First-principles data

Crystal	Case	Functional	Remark	Result
5-layer stack of BN in Ab Ba Ab Ba Ab stacking	registry given bottom first, anions in caps	rev-vdW-DF2	not checked against measurements	lattice constant (fixed at the lone layer's) 2.509 Å; interlayer binding energy (per interface) 21.18 meV/Å²; electrostatic potential step (vacuum above minus below) 0.0 mV; out-of-plane 2D polarization (positive upward) 0.000 pC/m
MoS<sub>2</sub> (4 ML, layer sequence AbA BcB CbC BcB)	registry given bottom first, anions in caps	DFT-LDA	not checked against measurements	lattice constant (fixed at the lone layer's) 3.120 Å; electrostatic potential step (vacuum above minus below) -83.8 mV; out-of-plane 2D polarization (positive upward) -0.742 pC/m